Computed values

DFT-r2SCAN run on tetragonal Pb2TiHfO6 (P4/mmm) finished: formation energy from the elements = -2.61 eV atom⁻¹